Computed values

Crystal	Space group	System	Functional	EA [eV]
YOI	P4/nmm	atomically thin sheet, layer count 1	rSCAN	2.66